Computed values

r2SCAN predicts that rhombohedral Rb2CdP2O6 (R-3m) has a dNN(P–O) of 1.53 Å, a dNN(Cd–O) of 2.30 Å and a dNN(Rb–O) of 2.96 Å.
r²SCAN+rVV10 predicts that triclinic C12H16NiS8 (P1) has an electron effective mass at 7° from the normal to the ab plane of 0.37 m₀, an electron effective mass along a direction 23° from [1−10] of 4.1 m₀ and a conduction-band effective mass at 13° from the a axis of 6.8 m₀.
r2SCAN predicts that 121Sb Mössbauer spectroscopy of orthorhombic Ca3Cu2Sb3 (Cmcm) has an average isomer shift relative to InSb of 1.01 mm/s.
r2SCAN predicts that monoclinic CuRh(SO4)2 (C2/m) has a stiffness coefficient c44 of 14.9 GPa, a stiffness coefficient c55 of 44.3 GPa, a stiffness coefficient c66 of 31.3 GPa, a stiffness coefficient c15 of 17.7 GPa, a stiffness coefficient c25 of 25.5 GPa and a stiffness coefficient c35 of 29.7 GPa.
r2SCAN gives tetragonal La2IrPt3Sb4 (P-4m2) a ħω_p of 3.43 eV, a r.m.s. Fermi speed of 5.29 ×10⁵ m/s, a λ × ρ0 of 23.6 ×10⁻¹⁶ Ω m², a ħω_p,min of 2.64 eV, a maximum plasma energy ħω_p of 3.76 eV and a ρλ product along the best axis of 19.3 ×10⁻¹⁶ Ω m².
r2SCAN predicts that orthorhombic ScCoCu (Imma) has a L* of 81, a CIE a* of -2, a CIELAB b* of 4 and a CIE 1976 a,b chroma of 4.
r²SCAN+rVV10 gives tetragonal ordered BaTe0.5Se0.5 (P4/mmm) an electron effective mass mn* (density of states) of 0.66 m₀, a conduction-band effective DOS at 300 K of 1.3e+19 per cm³, an E_CB2 − E_CB1 of 0.00 eV, an effective mass (holes) of 0.69 m₀, a density-of-states mass md* for holes of 1.6 m₀ and an effective density of states for holes at T = 300 K of 5e+19 per cm³.
r2SCAN gives orthorhombic Sc5Si6 (Cmmm) a ħω_p of 3.27 eV, a r.m.s. Fermi speed of 4.48 ×10⁵ m/s, a λ × ρ0 of 21.5 ×10⁻¹⁶ Ω m², a ħω_p,min of 2.17 eV, a maximum plasma energy ħω_p of 4.58 eV and a ρλ product along the best axis of 11.0 ×10⁻¹⁶ Ω m².
r²SCAN+rVV10 predicts that Rb2SnAs2S6 (P-3) has a rubidium 4p occupation number per atom of 6.0, a DOS-weighted average of E − E_VBM over occupied Rb 4p states of -10.19 eV, a tin 5s occupation number per atom of 1.2, a DOS-weighted average of E − E_VBM over occupied Sn 5s states of -7.91 eV, a tin 5p occupation number per atom of 2.0 and an arsenic 4s occupation number per atom of 1.7.
r²SCAN+U gives monoclinic Ag2Pu2O7 (C2/m) a volume of 14 Å^3/atom.
r²SCAN+rVV10 predicts that C14H9Cl2NO5 (P-1) has a heat of formation of -0.2 eV/atom.
r2SCAN predicts that Sr3HfTi2O9 (P-3m1) has a volume of 13 Å^3/atom.